First-principles data

compound; system; theory; remark; result
two-layer ZrSSe-on-GaSe stack in AbbA CbA order, S-Zr-Se from the bottom within ZrSSe; stacking listed bottom to top, anions in uppercase, layers strained to a common in-plane lattice constant; optB86b-vdW; "not checked against measurements; sensitive to the choice of valence shells"; "stacking energy relative to AbbA BaC -16.36 meV per unit cell; vertical separation between the closest atomic planes of neighboring layers 3.044 Å"
antiparallel bilayer of ZnCl2 with the CdI2 structure on top of GaS, stacking sequence AbbA AcB; stacking listed bottom to top, anions in uppercase, layers strained to a common in-plane lattice constant; DFT (LDA); not checked against measurements; "stacking energy relative to AbbA BaC 41.71 meV per unit cell; vertical separation between the closest atomic planes of neighboring layers 3.640 Å; electrostatic potential offset between vacuum plateaus (top minus bottom) 35.2 mV"